Ta₂Li (P2₁/m) by GGA-PBEsol → density of states within about 0.2 eV of the Fermi level 1.052 states/eV per atom
AgTi4 (I4/mmm), +4.5% shear strain between [100] and [001] by HISS → density of states within about 0.2 eV of the Fermi level 0.795 states/eV per atom, energy relative to the unstrained cell 11.31 meV/atom, shear stress 4.636 GPa
Mo2RuAg (P4mm) by r²SCAN → density of states within about 0.2 eV of the Fermi level 0.849 states/eV per atom, mean Fermi velocity 2.897 10⁵ m/s, Drude plasma energy (mean over directions) 3.920 eV, Drude plasma energy (in the basal plane) 4.114 eV, Drude plasma energy (along c) 3.500 eV, resistivity times mean free path, ρλ (mean over directions) 12.31 10⁻¹⁶ Ω m²
A15 Mo₃Sn (Pm3̄n), -3% biaxial (001) strain at constant perpendicular cell length by r²SCAN+D3(BJ) → density of states within about 0.2 eV of the Fermi level 0.530 states/eV per atom, energy relative to the unstrained cell 58.15 meV/atom, mean in-plane stress, positive in tension -20.57 GPa
Nb₃C₂ (P4/mbm), fixed Nb₃B₂ cell by GGA-PBEsol → density of states within about 0.2 eV of the Fermi level 0.487 states/eV per atom
MgPtNiAl (F4̄3m) by DFT-LDA → density of states within about 0.2 eV of the Fermi level 0.469 states/eV per atom, mean Fermi velocity 6.810 10⁵ m/s
Ca₄AgZn (P4/mmm) by r²SCAN → density of states within about 0.2 eV of the Fermi level 0.892 states/eV per atom, Drude plasma energy (mean over directions) 4.425 eV, Drude plasma energy (in the basal plane) 4.299 eV, Drude plasma energy (along c) 4.667 eV, resistivity times mean free path, ρλ (mean over directions) 15.27 10⁻¹⁶ Ω m², resistivity times mean free path, ρλ (in the basal plane) 15.39 10⁻¹⁶ Ω m²
C15 TiCo₂ (Fd3̄m), +1.8% shear deformation between [001] and [110] by r²SCAN+rVV10 → density of states within about 0.2 eV of the Fermi level 1.340 states/eV per atom
CaFe₂Al₃ (P4/mmm) by r²SCAN+SOC → density of states within about 0.2 eV of the Fermi level 0.519 states/eV per atom, largest spin moment on one atom 2.375 μB, largest orbital moment on one atom, in size 0.063 μB
Mo₂SSe₂Te (P3m1) by HSE → density of states within about 0.2 eV of the Fermi level 0.258 states/eV per atom
Hf2MoPd (P4/mmm) by AM05 → density of states within about 0.2 eV of the Fermi level 0.687 states/eV per atom, mean Fermi velocity 4.137 10⁵ m/s
ZrVB₄ (Immm) by optB88-vdW → density of states within about 0.2 eV of the Fermi level 0.400 states/eV per atom
Ca3AlO (Pm-3m), +1% uniaxial strain along [110] by DFT-LDA → density of states within about 0.2 eV of the Fermi level 0.736 states/eV per atom
CaLaAuCu (Amm2), fixed CaLaPdCu cell by r²SCAN → density of states within about 0.2 eV of the Fermi level 0.700 states/eV per atom, mean Fermi velocity 3.732 10⁵ m/s
Zn₂Al (Cmmm), fixed Ag₂Al cell by GGA-PBEsol → density of states within about 0.2 eV of the Fermi level 0.332 states/eV per atom
LaPt₄Al₃ (R3̄m), (112̄0) in-plane biaxial strain of +2.25% by rev-vdW-DF2 → density of states within about 0.2 eV of the Fermi level 0.275 states/eV per atom